Within HSE06+D3, C18Cl12 (space group C2/c, no. 15) is found to have a volume of 19.8 Å³ per atom. Within DFT (PBEsol), SrCaTiO4 (space group Cmcm) (remark: doubtful) is found to have an electron effective mass of 0.58 electron masses. ScSrS2 (space group Imma, no. 74) (C2/m order) was studied in HSE06 hybrid DFT (remark: doubtful: it includes the strain energy of another functional's geometry), where its formation energy equals -2.02 eV per atom. Within DFT (PBEsol), InSH (space group P-6m2) (on the lattice of ScSH) is found to have an elastic Debye temperature of 250.3 K.